Calculated properties

pseudomorphic Ta on Ti(0001)
functional: r2SCAN+rVV10
ε<sub>2</sub> (ε<sub>1</sub> ≥ ε<sub>2</sub>, tensile positive), principal misfit strain vs its own bcc (110): -11.1 %
upper principal value of the misfit strain tensor, reference own bcc (110) (tension positive): 8.9 %
ε<sub>xx</sub> = ε<sub>yy</sub> relative to fcc (111) at equal atomic volume (positive = tension): -0.2 %